First-principles data

When the reaction Si3H8(g) + H* → Si2H5* + SiH4(g) (exchange with a surface group; the molecule's Si atom gives one of its own H atoms to the leaving group, and takes the surface's) at a surface Si atom that is rebonded to a step on hydrogen-passivated silicon (001) 2×1 surface having SB steps with rebonded edge atoms (cell cross-section 4.73 nm² parallel to the surface) is calculated with rev-vdW-DF2//r²SCAN+rVV10 (remark: not checked against measurements), the reactant adsorption energy (negative if bound) is -0.46 eV, the energy change on going from the separated reactants to the separated products is -0.43 eV, the E(adsorbed products) − E(separated reactants), before desorption is -0.68 eV and the desorption energy of the volatile product is 0.25 eV.

We ran RPBE//r²SCAN+rVV10 on the etch step (*O)3Sn(OH) + HCl(g) → (*O)3SnCl + H2O(g) (HCl replacing OH; Sn in place of the reacting Si atom) on low-cristobalite SiO2(101) carrying 4.9 single silanol (≡Si–OH) sites per nm² (computational cell spanning 1.63 nm² in the surface plane) (remark: not checked against measurements) and found that its E_ads of the reactant (negative if bound) is -0.16 eV, its ΣE(isolated products) − ΣE(isolated reactants) is -0.56 eV, its reaction energy ΔEr (free reactants to adsorbed products, desorption excluded) is -0.81 eV and its E_des of the gaseous product is 0.25 eV.